Simulation summary

We ran r²SCAN on a Ga atom (bonded to 4 O; 3.00 Å from the defect) at interstitial H (charge +1; as a hydroxyl; nearest metals Ga at 2.4 Å, Zn at 2.5 Å, Zn at 2.7 Å, Zn at 2.8 Å and Ga at 3.0 Å) in am-InGaZnO4 (remark: such values missed their lab check; a learned potential made the glass) and found that its gallium-71 quadrupolar coupling C_Q is 22.3 MHz and its asymmetry parameter η of the electric field gradient tensor is 0.65. When the reaction Ru(EtCp)2* → Ru(EtCp)* + (EtCp)* on Ru(0001) precovered with 5.0 O per nm² (1.59 nm² cell) is calculated with harmonic transition-state theory on rev-vdW-DF2 (remark: this method missed its lab check on clean surfaces' barriers; a lower path, on which other bonds change too, may exist; the path may rise further; any barrier to entering the layer is left out; only an estimate, as no saddle converged; may be too fast, as any rise to the separated fragments isn't counted), the log10 γ (reaction probability per gas-phase collision with the surface, no blocking by the layer, 300 °C) is -6.7. When CH2CHCHCH2 adsorbed on Rh(111) is calculated with detailed balance with unit sticking on optB88-vdW//rev-vdW-DF2 (remark: the same calculation in rev-vdW-DF2 missed its lab check on binding energies), the log10 k_des (s⁻¹) at 200 °C is -5.2, the log10 k_des (s⁻¹) at 300 °C is -1.1 and the log10 k_des (s⁻¹) at 400 °C is 1.6. When Zn segregated to the Σ3 (112)[1-10] coherent twin STGB in body-centred cubic Mo (substituting for Mo, 8.22 solute atoms per nm²) is calculated with LAK + Landauer transport (remark: the same calculation in r2SCAN missed its lab check on pure metals' clean boundaries; may not be converged), the ΔRA relative to the clean boundary is 0.447 fΩ m², the resistance–area product (RA) is 1.12 fΩ m², the mean electron reflection probability is 56.5 % and the Landauer conductance per unit area is 0.5026 ×10¹⁵ S/m². We ran r²SCAN-D4/SMD//B3LYP-D4 on the conversion of HF and Ti(OH)3(OTiF3) to TiF4 and Ti(OH)4 in an aqueous medium (undissociated molecules at 1 mol/L in pure water, no explicit solvent) (remark: checked against only a few measurements; the continuum hydrates HF too weakly) and found that its ΔG_rxn at 25 °C is -14.8 kJ mol⁻¹. We ran r²SCAN on an O atom (bonded to 1 In and 3 Zn at 1.99 to 2.11 Å) in amorphous In-Ga-Zn-O (In:Ga:Zn = 4:2:3) (defect-free, quenched sample 6) (remark: such values missed their lab check; a learned potential made the glass) and found that its ¹⁷O NMR quadrupolar coupling parameter C_Q is 1.65 MHz and its asymmetry parameter η of the electric field gradient tensor is 0.74. When Ru at the coincidence interface of Rh(111) with Ti-terminated TiN(111) (one solute atom per 1.00 nm², matched at 16:13 surface cells, rotated by 13.9°, TiN strained by -0.4% and -0.4%) is calculated with RPBE (remark: the same calculation in r2SCAN missed its lab check; an idealized interface, with no sites tried inside the TiN; the conductor would break within itself first), the free-surface minus interface segregation energy per solute atom (Rice-Wang, negative = embrittling), with the solute on the Rh fracture surface is -0.18 eV. When w-Al0.75Sc0.25N:Ga with Ga at 16.7% of cation sites (stress-free, one quasi-random Al28Sc12Ga8N48 cell, lowest unconstrained path found for polarization reversal in 48 formula units) is calculated with r²SCAN+rVV10 (remark: not checked against measurements), the polarization reversal barrier is 79.9 meV per formula unit. When a regular O atom near the interface of amorphous Al2O3 on amorphous InGaZnO4 (2.5 Å into the amorphous InGaZnO4 from interface 2, total charge +1, reaction: O-H → H on another O, sought towards the channel's middle) is calculated with r²SCAN (remark: one path at one site in one model; not checked against measurements), the Ea,fwd is 0.12 eV, the Ea,rev is 0.57 eV and the ΔE_rxn is -0.45 eV. When an O atom (in C3H9HfO3; bonded to C and Hf; one of 3 alike) of the adsorbed product of the step Si-H* + Hf(OMe)4 → Si-Hf(OMe)3* + MeOH on silicon (100) surface in the 2×1 reconstruction with one hydrogen atom bonded to each dimer atom (coverage 0.85 per nm²) is calculated with HSE06 ΔSCF on r²SCAN+rVV10 geometries (remark: its lab check passed, but had no case like this; the product may have lower forms), the EB(O 1s) (adsorbate-free surface E_vac = 0, calibrated to one experimental line) is 536.65 eV. When the production of OH⁻ plus GeF3 by dissociative attachment of a free electron to vapor-phase GeF3(OH) is calculated with CCSD(T)//ωB97X-D3(BJ) (remark: not checked against measurements), the thermodynamic energy threshold E_thr at 0 K is 2.79 eV. When the reaction C3H9Si* + H2O → C3H10OSi + H* at a full inhibitor layer of (dimethylamino)trimethylsilane (bound by SiMe3(NMe2) + H* → SiC3H9* + C2H7N; 0.7 per nm²) on methyl-functionalized amorphous SiO2 (model of SiOCH) with 2.8 Si-CH3/nm² and 1.4 OH/nm² (1.45 nm² cell) is calculated with r²SCAN+rVV10 (remark: this method missed its lab check on layers' densities and losses; one patch of a glass that a learned potential made; the slab may have a lower form), the activation barrier from the adsorbed state is 1.44 eV, the TS energy relative to separated reactants is 1.09 eV, the reaction energy to the adsorbed products, relative to the separated reactants is -0.43 eV, the energy of the separated products relative to the separated reactants is 0.47 eV and the energy of desorption of the volatile product is 0.90 eV. When the band of the antisymmetric N-H stretch of hydrogen-bonded NH2 bonded to Si (one mode per cell) at the reacting site before the step N-MoCl4* + NH3 → N-MoCl3(NH2)* + HCl (earlier: MoCl5 binds at N-H and loses Cl as HCl; one surface proton had also moved) on β-Si3N4(0001) with 6.0 NH2 and 6.0 NH per nm² (1.5 nm² cell) is calculated with r²SCAN+rVV10 (remark: such values missed their lab check in r2SCAN+rVV10; rough for a hydrogen-bonded group), the anharmonicity-corrected wavenumber (Morse model) is 3395 cm-1. We ran scalar-relativistic r²SCAN on an isolated pair of neutral Cd and Sb atoms (lowest electronic state found) and found that its E(next) − E(lowest) for the electron configurations found at R = 0.35 Å is 0.12 eV, its E(next) − E(lowest) for the electron configurations found at R = 0.4 Å is 0.34 eV, its E(next) − E(lowest) for the electron configurations found at R = 0.45 Å is 0.16 eV, its E(next) − E(lowest) for the electron configurations found at R = 0.5 Å is 0.08 eV, its E(next) − E(lowest) for the electron configurations found at R = 0.6 Å is 0.90 eV and its E(next) − E(lowest) for the electron configurations found at R = 0.7 Å is 0.19 eV. We ran HSE06-D3(BJ)//r²SCAN+rVV10 on the reaction C6H6O3P* + H* → C6H6 + HO3P* at a full inhibitor layer of phenylphosphonic acid (bound by PhPO3H2 + OH* → PC6H6O3* + H2O; 3.6 per nm²) on a-Al2O3 (7.2 OH/nm²) (1.11 nm² cell) (remark: r2SCAN+rVV10 missed its lab check on layers' densities and losses; a higher saddle may lie on the way; one patch of a glass that a learned potential made; the slab has a lower form) and found that its activation energy (E_act) is 2.83 eV. We ran ωB97M-V/SMD//B3LYP-D4 on Si–O bond cleavage in Si(CH3)3-OSi(CH3)3 via acid hydrolysis with H3O⁺ in water (3 further explicit waters, etchant at 1 mol/L, direct path with no adduct) (remark: this method missed its lab check; a structure keeps a stray imaginary mode; probably too high, as the hydronium must stay beside the bond) and found that its electronic part (gas phase) of the Gibbs activation barrier at 25 °C is -7.8 kJ mol⁻¹, its contribution of implicit solvation to the free energy of activation at 25 °C is 35.6 kJ mol⁻¹, its zero-point energy contribution to the Gibbs free energy of activation at 25 °C is 6.8 kJ mol⁻¹, its thermal enthalpy contribution to the Gibbs free energy of activation at 25 °C is 3.7 kJ mol⁻¹ and its -TΔS term in the Gibbs free energy barrier at 25 °C is 45.3 kJ mol⁻¹.